Simulation summary

Calculations on the niobium vanadium silicide Nb$_4$VSi$_3$ in #140 with r²SCAN yield an average Nb Bader charge of 0.78 e, an average V Bader charge of 0.73 e and an average Si Bader charge of -1.28 e.

With r²SCAN, we obtain for intermetallic CaScHfPt$_2$ in #119 an average Ca Bader charge of 1.42 e, an average Sc Bader charge of 1.53 e, an average Hf Bader charge of 1.46 e and an average Pt Bader charge of -2.20 e.